Computed values

According to r²SCAN on HSE06 geometries, a Mg atom occupying an In lattice site complexed with a Sn atom occupying an In lattice site in bixbyite In₂O₃ (Ia3̄, cubic) (charge +1, spin 1/2, on the In site with 6 O at a mean 2.18 Å and the In site with 6 O at a mean 2.19 Å, about C1 symmetry, nucleus: In with 6 O at 2.11 to 2.29 Å, 2.29 Å from the atom with the most spin) has a quadrupole coupling eQVzz/h of ¹¹⁵In of 166 MHz and a net spin on the atom (in its Voronoi cell) of -0.005 electrons.